DFT results

## W5Si3 (I4/mcm), Si on W's site, the 16k W site
RPBE + defect scattering theory results
remark: not checked against measurements; spin-orbit coupling would change it
direction-averaged residual resistivity per atomic percent in the dilute limit: 44.4 μΩ cm per at.%

## otherwise chlorine-covered silicon (001)-(2×1) surface, reaction GeH3CH3(g) → GeH2CH3* + H* (dissociative adsorption) at the two atoms of one dimer (bare Si and bare Si), A = 2.36 nm² per surface cell
r2SCAN+rVV10 results
ZPE(TS) − ZPE(adsorbed state): -0.04 eV
ZPE correction to the transition state energy, referenced to the separated reactants: 0.00 eV
ΔZPE_ads before reaction: 0.04 eV
zero-point energy correction to the reaction energy from the separated reactants to the product: 0.06 eV

## gas-phase reaction SiH3(OiPr) → SiH3 + OiPr
CCSD(T)//PBE0-D3(BJ) results
remark: not checked against measurements
enthalpy of bond dissociation at 298 K: 468.3 kJ mol⁻¹

## an isolated pair of neutral Be and Pd atoms, lowest electronic state found, relative to the separate atoms
scalar-relativistic LDA results
remark: not checked against measurements
interatomic potential at 0.9 Å: 46.69 eV
interatomic potential at 1 Å: 26.55 eV
interatomic potential at 1.1 Å: 14.55 eV
interatomic potential at 1.2 Å: 7.307 eV
interatomic potential at 1.3 Å: 2.873 eV
interatomic potential at 1.4 Å: 0.131 eV

## amorphous indium gallium zinc oxide with an atomic ratio of In:Ga:Zn = 1:1:2, O atom (bonded to 1 In and 3 Zn; 3.24 Å from the defect) at an O vacancy (charge +2; the missing O was bonded to 1 Ga and 2 Zn; nearest metals Zn at 2.4 Å, Zn at 2.5 Å, Ga at 3.0 Å, Zn at 3.6 Å and Zn at 3.6 Å)
DFT (r2SCAN) results
remark: such values missed their lab check; a learned potential made the glass
C_Q(¹⁷O): 1.54 MHz
η (EFG): 0.49

## a-InGaZnO4 (low density, 4.75 g/cc), O atom (bonded to 2 Ga and 1 Zn; 3.94 Å from the defect) at interstitial H (charge -1; as a hydroxyl; nearest metals Zn at 2.6 Å, In at 2.8 Å, In at 2.8 Å, Zn at 2.9 Å and Zn at 3.1 Å)
HSE06 on r2SCAN geometries results
remark: such values missed their lab check; a learned potential made the glass; it may ionize in a larger cell; metals trap two of the electrons, and in HSE06 such forms are almost never as stable as charge +1
C_Q(¹⁷O): 5.87 MHz

## diamond (C), Re_{C}, minimum-energy configuration at every charge state
DD-r2SCAN results
trace of the relaxation volume tensor for q = +1, EF at the VBM: 14.5 Å^3
relaxation volume for q = +1, EF at the CBM: 15.4 Å^3
strain derivative of the defect formation energy, dE_f/dε, for biaxial tension in the (001) plane, q = +1, EF at the VBM: -758 meV/%
∂E_form/∂ε for [110] uniaxial loading with free lateral relaxation, tensile strain positive, charge +1, Fermi energy at the VBM: -375 meV/%

## dissociative attachment of a free electron to an isolated CuS molecule to form Cu⁻ and S
CCSD(T)//ωB97X-D3(BJ) results
remark: not checked against measurements
thermochemical threshold at 0 K: 1.64 eV

## the reaction Rh(CH3C(CH2)CH3)(PF3)2* → Rh(PF3)2* + CH3C(CH2)CH3* on Al/Rh-terminated RhAl(110)
harmonic transition-state theory on RPBE//rev-vdW-DF2 results
remark: no saddle was found on the path
log10 of the reverse rate constant in s⁻¹ at 300 °C, per site at unit coverages: 9.7

## first transition state in the aqueous cleavage of the Si-O bond of Si(OH)2F-OSi(OH)3 (a cluster model of SiO2) by OH⁻ with N(CH3)4⁺, 3 further explicit waters, etchant at 1 mol/L, its parts already together, associative path; at this point: Si-O forms and H transfer
B3LYP-D4/C-PCM results
r(Si–O_leaving): 1.664 Å
imaginary-mode frequency νi (magnitude): 654 1/cm
Si···O distance for the bond being formed: 1.931 Å
angle between the forming bond and the leaving-group bond: 90 degrees

## ordered In0.75Al0.25As (P-43m), Ru_{In}, ordered alloy, at the chemical-potential limit that minimizes the defect formation energy, μ_Ru = -0.63 eV and μ_In = -0.34 eV referenced to the elements
r2SCAN+rVV10 with HSE06 band edges results
remark: not checked against measurements
formation energy at the VBM for charge state +1: 1.97 eV
formation energy at the VBM for charge state -1: 3.75 eV
formation energy at the VBM for charge state -2: 5.32 eV
midgap formation energy: 2.49 eV

## reaction C2H5Br(g) + e⁻ → CH2Br⁺(g) + CH3(g) + 2e⁻, parent molecule: bromoethane
B2GP-PLYP-D3(BJ)//ωB97X-D3(BJ) results
remark: this method's mean absolute error is over its lab check's limit
thermochemical threshold at 0 K: 12.31 eV